DFT results

formula	case	functional	remark	result
hydroxylated α-Al2O3(0001), with 15.3 bridging OH per nm²	C atom (in C12H29N3Ta; bonded to N and 3 C) of the adsorbed product of the step O-H* + Ta(NtBu)(NEt2)3 → O-Ta(NtBu)(NEt2)2* + HNEt2, coverage 0.73 per nm²	HSE06 ΔSCF on r2SCAN+rVV10 geometries	not checked against measurements; the product may have lower forms	core-level C 1s binding-energy shift (relative to C bonded to N and 3 C in gaseous Ta(NtBu)(NEt2)3) -1.08 eV
low-cristobalite SiO2 (101) facet terminated by single silanols at 4.9/nm²	C atom (in C7H14HfN3; bonded to 3 H and N; one of 2 alike) of the adsorbed product of the step O-Hf(C5H5)(NMe2)2* + N2H4 → O-Hf(C5H5)(NMe2)(NHNH2)* + HNMe2 (earlier: HfCp(NMe2)3 binds at O-H and loses NMe2 as HNMe2), 0.61 nm⁻² coverage	HSE06 ΔSCF on r2SCAN+rVV10 geometries	not checked against measurements; the product may have lower forms	BE(C 1s) − BE(C 1s of C bound to 3 H and one N in gas-phase HfCp(NMe2)3) 0.40 eV
hydroxylated monoclinic HfO2 (-111) facet with 2.3 terminal OH and 2.3 μ-OH groups per nm²	C atom (in C4H10Ga; bonded to 3 H and C; 1.4 Å above the adsorbate-free surface's top heavy atom) of the adsorbed product of the step O-H* + GaEt3 → O-GaEt2* + C2H6, 0.76 nm⁻² coverage	r2SCAN ΔSCF on r2SCAN+rVV10 geometries	not checked against measurements; the product may have lower forms	carbon 1s core-electron binding energy shift (ΔCEBE) relative to the C site bonded to 3 H and one C in gaseous Ga(C2H5)3 -0.55 eV; initial-state part of the C 1s shift (relative to C bonded to 3 H and C in gaseous GaEt3) 0.65 eV; relaxation (final-state) contribution to the C 1s core-level shift relative to C bonded to 3 H and C in gaseous Ga(C2H5)3 -1.20 eV